Simulation summary

compound; space group; theory; E_f [eV per atom]
Al₈CoZn₃O₁₆; P4̄m2; r2SCAN+U; -2.94